PBEsol on HSE06 geometries predicts that the Be-Ti pair (Be_Al–Ti_Al) in AlN (charge -1, spin 1/2, about Cs symmetry, nucleus: Al with 4 N at 1.85 to 1.92 Å, 3.07 Å from the atom with the most spin, mean of 2 alike) has a quadrupole coupling eQVzz/h of ²⁷Al of 3.56 MHz and a net spin on the atom (in its Voronoi cell) of 0.005 electrons. RPBE//rev-vdW-DF2 predicts that the reaction Si3H8* → SiH3SiH2SiH2* + H* on Si-terminated NbSi2(10-12) precovered with 7.8 CH3O per nm² (1.53 nm² cell) (remark: the surface itself rearranges; the layer rearranges into a higher form than its reference, and a lower one may exist; the barrier may be too high, as the path starts above the reactants' lowest state) has a reverse activation barrier from the separately adsorbed products of 1.21 eV. r2SCAN gives the 12 O atoms (those within 4 Å of the defect) at interstitial H (charge -1; as H on metal; nearest metals In at 1.8 Å, In at 2.0 Å, Zn at 2.5 Å, Zn at 2.7 Å and In at 2.9 Å) in amorphous multicomponent oxide with In, Ga and Zn cations in a mole ratio of 5:1:3 (remark: not checked against measurements; a learned potential made the glass; usually not the lowest form at this charge; without the cell's charged background, about 0.2 eV higher per unit of positive charge) a mean initial-state O 1s binding-energy shift (relative to the same atoms without the defect) of -0.18 eV. RPBE gives Si diffusion along the coincidence interface of Ru(0001) with Si-terminated 3C-SiC(111) (coincidence-site match of 4:3 surface cells, θ = 30°, SiC strain 1.4%, 1.4%) (remark: the same calculation in r2SCAN missed its lab check; an idealized interface) an activation energy including any defect formation (along [2-1-10]) of 2.88 eV, an activation energy including any defect formation (along [01-10]) of 2.88 eV, an activation energy in the easiest direction minus the bulk's of -1.13 eV and an activation energy in the easiest direction minus the bulk's, plus the segregation energy of -1.63 eV. DD-r2SCAN gives the Se-vacancy pair (Se_As–V_As) in GaAs (total magnetic moment 1 μB for q = +1 and 0 μB for q = 0) (remark: one charge is never the lowest (negative U)) a transition level above valence band (+1/0) of 0.40 eV and a transition level below conduction band (+1/0) of 0.95 eV. HSE06 ΔSCF on r2SCAN+rVV10 geometries gives an O atom (in HO2; bonded to H and O, and to In of the surface) of reacted H2O2 (split into HO2 (on In) and H (on O)) on bixbyite In2O3 exposing an adsorbate-free (111) plane (adsorbed at a surface density of 0.56 × 10¹⁴ per cm²) (remark: not checked against measurements; other products may be lower; less sure, as electrons probably drifted into a level that the hole pulls down) a core-level O 1s binding-energy shift (relative to O bonded to H and O in gaseous H2O2) of -1.62 eV. r2SCAN+rVV10 gives one O2 molecule on free-standing monolayer 1H-MoS2 with one Mo vacancy (remark: r2SCAN+rVV10 missed its lab check on the few such cases measured; one such state, which may not be the lowest) an energy relative to the free gas (dissociated and chemisorbed) of -1.37 eV. HSE06 ΔSCF on r2SCAN+rVV10 geometries predicts that a C atom (in C8H25N4Sn; bonded to 3 H and N; C-N 1.47 Å; one of 2 alike) of reacted Sn(NMe2)4 (turned into C8H25N4Sn (with H from the slab, on Hf and O)) on hydroxylated m-HfO2(-111) termination (per nm²: 2.3 terminal OH, 2.3 μ-OH, 2.3 H2O) (adsorbed at a surface density of 0.76 × 10¹⁴ per cm²) (remark: its lab check passed, but had no case like this; other products may be lower) has a core-level C 1s binding energy (from the vacuum level of the adsorbate-free surface, calibrated to one measured line) of 290.88 eV. rev-vdW-DF2 gives Si2H6 adsorbed on Si-terminated IrSi(011) (axes b < a < c) precovered with 7.6 Si per nm² (in-plane cell area 1.57 nm²) a net Bader charge on the adsorbate of -0.05 e, a work function change on adsorption of -0.05 eV and a highest harmonic wavenumber of the adsorbate of 2157 cm-1. RPBE//r2SCAN+rVV10 predicts that the etch step H2O2(g) → H2O (near the surface, with no covalent bond to it) + O (on the site's neighbour Si and a further C), with the surface's Si-C parted (the first reaction of H2O2 near the C-Si back bond of (*Si)3CH) on 4H-SiC(000-1):H (1 H per top C) (simulation cell of 0.98 nm²) (remark: r2SCAN+rVV10 missed its lab check on barriers; a structure isn't fully relaxed; another bond may react more easily; on the hexagonally stacked one of this polytype's two terraces) has an activation barrier (from the adsorbed state) of 1.78 eV, a transition-state energy (relative to the separated reactants) of 1.89 eV, a reverse barrier of 3.19 eV and an overall barrier (largest rise from any state to a later one) of 1.89 eV. HSE06 ΔSCF on r2SCAN geometries gives an O atom (neighbours Zn at 2.07 Å (which has 3 O), Zn at 2.11 Å (5 O), Zn at 2.11 Å (4 O), Zn at 2.14 Å (4 O), In at 2.24 Å (6 O); 2.58 Å from the defect) at an O vacancy (charge 0; the missing O was bonded to 4 Zn; nearest metals Zn at 1.7 Å, Zn at 1.7 Å, Zn at 1.8 Å, Zn at 2.4 Å and Zn at 3.2 Å) in amorphous indium-zinc oxide (1:5 In:Zn) (remark: not checked against measurements; a learned potential made the glass) a core-level O 1s binding-energy shift (relative to its element's mean in the defect-free film) of -0.18 eV. r2SCAN-D4//ωB97X-D3(BJ) predicts that the gas-phase dissociative ionization e⁻ + Hf(NMe2)3(OAc) → Hf(NMe2)2(OAc) + NMe2⁺ (rearranged) + 2 e⁻ (remark: not checked against measurements) has a thermochemical threshold energy at 0 K of 9.92 eV. harmonic transition-state theory on r2SCAN+rVV10//rev-vdW-DF2 gives the reaction Rh(C2H4)(Cp)* → Rh(C2H4)* + (Cp)* on Rh(100) (remark: the same calculation in rev-vdW-DF2 missed its lab check on barriers; the barrier may be far too high, as the path may not begin at the reactant's lowest pose) a log10 of the backward rate constant in s⁻¹ (300 °C, per site at unit coverages) of 3.7. ωB97M-V//ωB97X-D3(BJ) predicts that the gas-phase ligand exchange CoCl2 + Al(N(CH3)2)3 → Co(N(CH3)2)Cl + Al(N(CH3)2)2Cl (remark: not checked against measurements) has a reaction enthalpy at 298 K of 6.5 kJ/mol, a Gibbs energy of reaction at 100 °C and 1 bar of -10.7 kJ/mol, a Gibbs energy of reaction at 200 °C and 1 bar of -15.3 kJ/mol, a Gibbs energy of reaction at 300 °C and 1 bar of -19.8 kJ/mol and a Gibbs energy of reaction at 400 °C and 1 bar of -24.3 kJ/mol. LAK on r2SCAN geometries gives an O atom (bonded to 2 In and 1 Ga; 3.40 Å from the defect) at interstitial H (charge -1; as H on metal; nearest metals In at 1.7 Å, Ga at 2.6 Å, In at 2.8 Å, In at 3.0 Å and In at 3.4 Å) in amorphous indium-gallium oxide (2:1 In:Ga) (remark: such values missed their lab check; a learned potential made the glass; usually not the lowest form at this charge; includes a lasting rearrangement of the glass) a quadrupole coupling C_Q of ¹⁷O of 4.68 MHz. transition-state theory on r2SCAN+rVV10 predicts that one Bi adatom at the A step of Zn(0001), the step with a square microfacet (remark: this method missed its lab check on barriers) has a rate per path of hopping along the step's foot (25 °C) of 10000 s⁻¹, a rate per path of hopping along the step's foot (100 °C) of 480000 s⁻¹, a rate per path of hopping along the step's foot (250 °C) of 3.7e+07 s⁻¹ and a rate per path of hopping along the step's foot (400 °C) of 4.2e+08 s⁻¹.